1. rutile (titania), Ti-site Mo, charge 0, spin 1, about C2h symmetry, nucleus: Mo with 6 O at 1.97 to 2.05 Å, part of the defect and with the most spin: HSE06 (remark: transition-metal guests' couplings missed their lab check; the orbital term is left out, and may be large) ⁹⁵Mo HFC tensor principal component closest to zero 46.8 MHz, intermediate-magnitude principal value of the ⁹⁵Mo hyperfine tensor 93.4 MHz, ⁹⁵Mo HFC tensor principal component (largest in magnitude) 95.1 MHz, core-polarization contribution to the isotropic ⁹⁵Mo hyperfine constant 16.9 MHz